{"formula": "lone lithium adatom on suspended monolayer 1H-MoS2 with one Mo and three of its coordinating S atoms missing, cut from the upper surface", "case": "adsorption site on approach from below", "xc": "r2SCAN+rVV10", "Bader charge on the Li atom [e]": 0.91, "atomic moment of lithium by Hirshfeld analysis [μ_B]": 0.01, "total magnetisation [μ_B]": 1, "shortest lithium–sulfur distance [angstrom]": 2.37}
{"formula": "elementary step SiBr3CH3* + * → SiBr2CH3* + Br* on tetragonal WSi2(112) with Si termination", "xc": "RPBE//rev-vdW-DF2", "E_TS relative to the gas-phase reactant [eV]": 0.99}
{"formula": "4H-CSi", "case": "B(Si)–H(i) complex, charge-state-specific ground-state geometry", "xc": "r2SCAN", "remark": "not checked against measurements", "V_rel (q = -1, E_F = VBM) [Å3]": -0.5, "relaxation volume in charge state -1 with the Fermi level at the conduction band minimum [Å3]": -0.8, "sensitivity of the defect formation energy to biaxial tensile strain in the (001) plane, charge state -1, electron chemical potential at the VBM [meV/%]": 204, "first derivative of the defect formation energy with respect to tensile strain, [100] uniaxial stress, q = -1, Fermi level pinned at the top of the valence band [meV/%]": 82}
{"formula": "H + O system (two neutral atoms in free space)", "case": "energy: CM frame, scattering: classical, potential: repulsive part, state: lowest found", "xc": "scalar-relativistic ωB97M-V", "remark": "not checked against measurements", "MTCS at 100 eV [Å²]": 0.373, "MTCS at 300 eV [Å²]": 0.151, "MTCS at 1000 eV [Å²]": 0.0381}
{"formula": "amorphous indium gallium zinc oxide with an atomic ratio of In:Ga:Zn = 2:1:3", "case": "O atom (bonded to 1 In, 1 Ga and 1 Zn; 3.99 Å from the defect) at an O vacancy holding two H (charge 0; as two H on metals; the missing O was bonded to 1 In and 2 Zn; nearest metals Zn at 2.2 Å, In at 2.2 Å, Zn at 2.4 Å, In at 2.9 Å and Zn at 3.2 Å)", "xc": "r2SCAN", "remark": "such values missed their lab check; a learned potential made the glass", "¹⁷O quadrupole coupling constant (C_Q) [MHz]": -2.51, "EFG asymmetry parameter η": 0.63}
{"formula": "non-crystalline In-Ga oxide of metal composition In:Ga = 1:1", "case": "O atom (bonded to 1 In and 2 Ga at 1.81 to 2.10 Å), quenched sample no. 3, free of defects", "xc": "HSE06 on r2SCAN geometries", "remark": "such values missed their lab check; a learned potential made the glass; the sign means little, as η is near 1", "¹⁷O quadrupole coupling constant (C_Q) [MHz]": 3.35}
{"formula": "anatase TiO2 with 2 Bi for Ti and 1 O vacancy in 12 formula units", "case": "lowest arrangement found, stress-free, space group P1, the ideal anatase cell's axes a ≤ b", "xc": "r2SCAN+rVV10", "remark": "not checked against measurements; the anatase cell is partly reconstructed; includes local shifts around the defects", "avg. Ti polar shift ∥ a [angstrom]": 0.035, "average polar shift of Ti in the b direction [angstrom]": 0.016, "average polar displacement of Ti along c [angstrom]": 0.003, "polarization P from ionic displacements and formal charges [μC/cm2]": 12.7}
{"formula": "aqueous cleavage of the Si-O bond of Si(CH3)(OH)2-OSiH3 (a cluster model of a low-k organosilicate) by water (helped by H2PO4⁻)", "case": "3 additional explicit water molecules, 1 M etchant, associative mechanism", "xc": "PBE0-D3(BJ)/SMD//B3LYP-D4", "remark": "this method missed its lab check; the change with temperature is unreliable", "per-bond log10 TST rate (rate in s⁻¹) for 1 M etchant at T = 80 °C": -0.4, "per-bond log10 TST rate (rate in s⁻¹) for 1 M etchant at T = 160 °C": 0.2}
{"formula": "GaN (wurtzite), Sc content 33.3% of cation sites", "case": "(0001) film, 0% epitaxial strain, one Ga32Sc16N48 SQS supercell", "xc": "r2SCAN", "remark": "not checked against measurements", "kt² [%]": 8.9}
{"formula": "gas-phase reaction HfCl4 + HF → HfFCl3 + HCl", "xc": "r2SCAN-D4//PBE0-D3(BJ)", "molar enthalpy of reaction, Δ_rH_m, at 298 K [kJ mol⁻¹]": -25.3}
{"formula": "fluorinated wurtzite ZnO(0001), with 5.6 bridging F per nm², after adsorbing 3.7 HF per nm²", "case": "reaction HF(g) → HF(surface, split or whole), 1.08 nm² cell", "xc": "r2SCAN+rVV10", "remark": "not checked against measurements; a rebuilt layer, which a real surface needn't reach; the polar slab has an unscreened field", "mean differential reaction energy over the range from zero to this coverage [eV]": -1.58, "incremental reaction energy, averaged from 1.9 per nm² up to this coverage [eV]": -1.47}
{"formula": "bare Ru(0001) slab", "case": "(1-ethyl-1,4-cyclohexadiene)(ethylbenzene)ruthenium adsorbed on a full inhibitor layer of 3-hexyne (bound by hexyne → C6H9* + ½ H2; 3.2 per nm²), supercell area of 1.57 nm²", "xc": "transition-state theory on optB88-vdW//r2SCAN+rVV10", "remark": "not checked against measurements; with estimated vibrations", "Arrhenius activation energy of molecular desorption at 250 °C [eV]": 0.85, "log10 of the rate constant for non-dissociative desorption in s⁻¹ at 150 °C": 8.9, "log10 of the rate constant for non-dissociative desorption in s⁻¹ at 250 °C": 10.9, "log10 of the rate constant for non-dissociative desorption in s⁻¹ at 350 °C": 12.2}
{"formula": "Ru_6 cluster on the clean Ta-terminated θ-TaN(0001) surface", "case": "lowest in energy among the flat-lying isomers", "xc": "PBEsol", "min. d(Ru–Ru), intracluster [angstrom]": 2.65, "shortest bond length to surface Ta [angstrom]": 2.49, "net Bader charge of the cluster [e]": -3.56, "sum of the Hirshfeld spin moments of the cluster atoms [μ_B]": 0.0, "cluster/support interaction energy with the isolated cluster kept at its adsorbed geometry (positive for attraction) [eV]": 29.32}
{"formula": "the reaction acac* + O* → CH3C(O)CHC(CH2)O* + OH* on Pt(111)", "case": "acac: acetylacetonate", "xc": "r2SCAN+rVV10//rev-vdW-DF2", "remark": "the same calculation in rev-vdW-DF2 missed its lab check; the barrier may be too low, as DFT didn't follow the whole path", "activation energy relative to the separately adsorbed reactants [eV]": 0.97}
{"formula": "organosilicate glass (SiCOH) with one methyl group to three Si (modelled as Si30C10O55H30)", "case": "reaction Si-CH3 + HF → Si-F + CH4 of one molecule with one Si-CH3 bond, at one 1.83 Å bond picked as typical, with the attacked Si bonded to 3 O and 1 C, and the leaving C to 3 H and 1 Si at angles of 110°, 110° and 112° to the bond", "xc": "transition-state theory on r2SCAN+rVV10", "remark": "not checked against measurements; the glass is a bond-switching model; may be several orders of magnitude too high; no tunnelling or back reaction", "base-10 logarithm of the unimolecular rate constant in s⁻¹ for reaction of the pre-reactive complex at 25 °C": -17.4, "log₁₀ k_eff (effective rate per bond in s⁻¹, equilibrium with 1 bar gas, 25 °C)": -17.6}
{"formula": "N2 adsorbed on Ir(111) precovered with 13.6 F per nm²", "case": "1.03 nm² cell", "xc": "rev-vdW-DF2", "shortest N–Ir bond length between adsorbate and surface [angstrom]": 1.99, "intra-adsorbate N–N bond length [angstrom]": 1.11}
{"formula": "Co(iPr-amd)2 adsorbed on Co/Si-terminated CoSi2(110)", "case": "iPr-amd: N,N'-diisopropylacetamidinate", "xc": "detailed balance with unit sticking on rev-vdW-DF2", "remark": "this method missed its lab check on binding energies", "log10 k_des(200 °C) in s⁻¹": -6.0, "log10 k_des(300 °C) in s⁻¹": -1.0, "log10 k_des(400 °C) in s⁻¹": 2.5}
{"formula": "sulfur at the coincidence-lattice interface of molybdenum (110) with the titanium-terminated (111) face of TiN", "case": "interfacial solute density of one atom per 0.98 nm², 14:13 surface cells in coincidence at 0.8°, TiN side strained by 0.2% and -2.7%", "xc": "PBEsol", "remark": "not checked against measurements; an idealized interface, with no sites tried inside the TiN", "segregation energy at the most stable site, relative to a substitutional site in bulk Mo (negative = favorable segregation) [eV]": -1.18}
{"formula": "amorphous In-Ga-Zn oxide (In:Ga:Zn = 2:2:1)", "case": "O atom (bonded to 2 In, 1 Ga and 1 Zn at 1.83 to 2.47 Å), defect-free, quenched sample 8", "xc": "r2SCAN", "remark": "such values missed their lab check; a learned potential made the glass", "¹⁷O quadrupole coupling constant (C_Q) [MHz]": 4.13, "EFG asymmetry parameter η": 0.44}
{"formula": "O-deficient, Sr-doped monoclinic HfO2 (P21/c), 3.12% of cation sites holding Sr and 1.56% of O sites empty for charge neutrality", "case": "coherent with the (111) plane of the polar phase at +1% biaxial strain, in its own most stable orientation, one SQS supercell (Hf31SrO63)", "xc": "r2SCAN", "remark": "not checked against measurements", "energy referenced to the polar Pca21 film [meV per formula unit]": 27.6}
{"formula": "LuPdSn", "sg": "P-62m, #189", "case": "r2SCAN-relaxed structure", "xc": "r2SCAN + Boltzmann transport with a constant mean free path", "remark": "not checked against measurements", "orbital magnetoresistance with the field perpendicular to the current (three-axis average, field × mean free path = 100 T nm) [%]": 1.3, "orbital magnetoresistance with the field perpendicular to the current (three-axis average, field × mean free path = 1000 T nm) [%]": 34, "ordinary (orbital) longitudinal magnetoresistance averaged over three axes at a field–mean-free-path product of 100 T nm [%]": 0.61, "ordinary (orbital) longitudinal magnetoresistance averaged over three axes at a field–mean-free-path product of 1000 T nm [%]": 14}
{"formula": "a-SiO2 with an OH site density of 4.1 sites/nm²", "case": "reaction O-H* + Ru(dmbd)(CO)3 → O-Ru(CO)3(dmbd·H)* (Ru(dmbd)(CO)3 = tricarbonyl(2,3-dimethylbutadiene)ruthenium) at a full inhibitor layer of acetic acid (bound by AcOH + OH* → C2H3O2* + H2O; 3.4 per nm²), less one molecule per cell,, supercell area of 1.45 nm²", "xc": "ωB97M-V//r2SCAN+rVV10", "remark": "not checked against measurements; one patch of a glass that a learned potential made; the slab has a lower form", "E_TS − E(separated reactants) [eV]": 0.69, "activation barrier relative to the adsorbed state [eV]": 1.47, "ΔE_rxn (separated reactants → adsorbed products) [eV]": -0.48}
{"formula": "β-phase Ga2O3(010) surface after hydroxylation, with areal densities of 5.8 nm⁻² for terminal OH and 5.8 nm⁻² for bridging OH", "case": "reaction O-H* + SnBr4 → O-SnBr3* + HBr (first ligand exchange), surface supercell of 1.37 nm²", "xc": "rev-vdW-DF2//r2SCAN+rVV10", "remark": "r2SCAN+rVV10 missed its lab check on barriers; a higher saddle may lie on the way; a lower path may exist", "E_a from the adsorbed state [eV]": 1.36, "saddle-point energy relative to the separated reactants [eV]": 0.07, "barrier for the back reaction out of an intermediate [eV]": 1.15, "overall energy barrier including desorption (largest rise from any state to a later one) [eV]": 1.45}
{"formula": "the reaction CHC(O)CHC(C)O* → CC(O)CHC(C)O* + H* on Rh(211)", "xc": "r2SCAN+rVV10//rev-vdW-DF2", "remark": "not checked against measurements; the slab's lower magnetic state isn't used", "ΔE of reaction with adsorbates at infinite separation [eV]": -0.66}
{"formula": "aqueous half-reaction [Cu(OH)3(H2O)2]⁻ + H⁺ + e⁻ ⇌ [Cu(OH)2]⁻ + 3 H2O", "xc": "ωB97M-V/SMD//B3LYP-D4 with 12 explicit outer waters", "remark": "the method's mean absolute error on like measurements is 0.19 V", "standard reduction potential E° versus the standard hydrogen electrode [V]": 0.55}
{"formula": "Si", "case": "Ge(Si)–V(Si) complex, charge +1, spin 1/2, about Cs symmetry, nucleus: Si with 4 Si at 2.36 Å, 5.92 Å from the atom with the most spin", "xc": "HSE06", "remark": "sensitive to the k-mesh", "net unpaired spin inside the atomic Voronoi polyhedron [electrons]": 0.016, "PAW-sphere s spin population of the atom [electrons]": 0.001, "N_p↑ − N_p↓ in the atom's PAW sphere [electrons]": 0.006}
{"formula": "α-Al2O3", "case": "Ru(i), charge-state-specific ground-state geometry", "xc": "DD-r2SCAN", "remark": "not checked against measurements", "ε(2+/+) − E_v [eV]": 6.45, "pressure coefficient of ε(+2/+1) − E_V [meV/GPa]": 5, "d[E_C − ε(+2/+1)]/dP [meV/GPa]": 46}
{"formula": "gaseous BiI3⁻", "case": "doublet, anion of: bismuth triiodide", "xc": "ωB97X-D3(BJ)", "Hirshfeld charge on Bi [e]": 0.22, "lowest I Hirshfeld atomic charge [e]": -0.47, "maximum Hirshfeld atomic charge q_max(I) [e]": -0.27, "spin population (Hirshfeld) of the bismuth atom": 0.80, "minimum Hirshfeld spin population on any I atom": 0.06, "highest Hirshfeld-partitioned spin population at a single I center": 0.07}
{"formula": "the aqueous cleavage of the Si-N bond of Si(NH2)3-NHSi(CH3)3 (a cluster model of SiCN) by acid hydrolysis with H3O⁺", "case": "3 further explicit waters, etchant at 1 mol/L, associative path", "xc": "ωB97M-V/SMD//B3LYP-D4", "remark": "this method missed its lab check; the vibrations don't confirm a saddle", "G_rel of the 6th TS (Si–N bond scission, T = 25 °C, zero at separated reactants) [kJ mol⁻¹]": -37.1}
{"formula": "tetragonal (P42/nmc) HfO2 with Gd on 3.12% of the cation sites, Sc on 3.12% of the cation sites and compensating vacancies on 1.56% of the O sites", "case": "stress-free, one quasi-random Hf30GdScO63 cell", "xc": "HSE06 on r2SCAN+rVV10 geometries", "remark": "the same calculation in r2SCAN+rVV10 missed its lab check; the tetragonal cell is distorted, and is tetragonal only on average", "ΔE vs. Pca2_1 [meV per formula unit]": 33.6}
{"formula": "wurtzite AlN co-doped with Zn (16.7% of cation sites) and Hf (16.7% of cation sites)", "case": "(0001) film, -3% epitaxial strain, one Al32Zn8Hf8N48 SQS supercell", "xc": "r2SCAN", "remark": "not checked against measurements", "piezoelectrically stiffened longitudinal sound velocity along the c axis [km/s]": 8.01}
{"formula": "CH3-covered Al/Ni-terminated NiAl(110)", "case": "A = 0.94 nm²", "xc": "rev-vdW-DF2", "remark": "the surface itself rearranges; at best metastable in rev-vdW-DF2; a forced packing, past saturation", "surface work function at 12.8 adsorbates/nm² [eV]": 4.35, "layer-averaged Bader charge of the adsorbates at a surface density of 12.8 nm⁻² [e]": -0.60}